tetragonal ordered Hg0.2Zn0.8Te [No. 119], arsenic substituting for tellurium (site 1 of 3), site fraction 1/25 by r2SCAN+D3(BJ) (remark: doubtful: it includes the strain energy of another functional's geometry) -> substitution energy 1.25 eV
Ti3Ga2N [P4132] by PBEsol -> density of states within about 0.4 eV of the Fermi level 0.692 states/eV per atom, shear modulus (Hill average) 108.9 GPa, Young's modulus (Hill average) 269.8 GPa, elastic constant C11 317.6 GPa, elastic constant C12 98.99 GPa, elastic constant C44 108.7 GPa
tetragonal Ba2In5AlGa2 [No. 115] by r2SCAN -> calculated band gap 0.00 eV
monoclinic SrY2F8 [No. 5] by HSE06 -> lattice constant a 13.13 Å, lattice constant b 4.219 Å, lattice constant c 5.620 Å, density 4.823 g/cm³, mean distance to the nearest neighbour 2.253 Å, β of the conventional cell 112.6 °
orthorhombic CrIr5 [No. 38] by PET-OMat-S (machine-learned potential) -> lowest optical phonon at the zone centre (negative if imaginary) 67.77 cm⁻¹
Ti8PbSi3N4 [R-3m] by HISS -> density of states within about 0.4 eV of the Fermi level 0.491 states/eV per atom
monoclinic AgAuB2O4 [No. 5] by BLYP+D3(BJ) (remark: doubtful: it relaxed to a cell whose proportions differ from the given one's by over 8%) -> highest zone-centre vibration of the computed cell 1262 cm⁻¹, energy of mixing from AgBO2 and AuBO2 in the C2/c structure -15.39 meV/atom
tetragonal Ti3RhZn2 [No. 99], (110) surface plane, 6.6 Å thick layer by BLYP -> work function 3.39 eV
rhombohedral Cu2TeBr6 [No. 148], sheet, 1 monolayer by LDA -> hole mass (harmonic mean over directions) 1.033 m_e
hexagonal Ti4AuInN2 [No. 187], neutral gold vacancy defect, 32-atom supercell, elemental reference states by PBEsol -> formation energy 2.23 eV
trigonal Ba5Nb4O15 [No. 164], scandium substituting for niobium (3-fold site), site fraction 1/4 by PBEsol -> substitution energy 3.67 eV
hexagonal Hf3Ir2Au3 [No. 189], palladium substituting for gold, site fraction 1/9 by HSE06 (remark: doubtful) -> density of states within about 0.4 eV of the Fermi level 0.356 states/eV per atom
cubic TaIrSi [No. 216] by SG4 -> calculated widest gap near the Fermi level 0.778 eV, calculated gap between filled and empty levels 0.778 eV
tetragonal Pd2AuZn [No. 123] by WC -> density of states within about 0.4 eV of the Fermi level 0.538 states/eV per atom
hexagonal Pd6Ag2Ge [No. 189], neutral germanium-on-silver antisite defect, 27-atom supercell, elemental reference states by PBEsol -> formation energy -1.53 eV
monoclinic InGa3AlSb5 [No. 8], (010) surface plane, 4.4 Å thick layer by GAM (remark: doubtful: it includes the strain energy of another functional's geometry) -> surface energy 0.28 J/m²